Computed values

According to SOGGA11-X, Li2Al2SeS3 (Fmm2) (P1 order with 67% unlike pairs) (remark: doubtful: it includes the strain energy of another functional's geometry) has an energy relative to the ordered C2 structure of 26.27 meV per atom.

At the PET-MAD-S 1.6 (machine-learned potential) level, SrRhIrGe2 (I-4m2) (ε_biax = +1.5% in the (110) plane) shows an E(ε) − E(0) of 4.847 meV per atom and a mean biaxial stress (tension positive) of 2.635 GPa.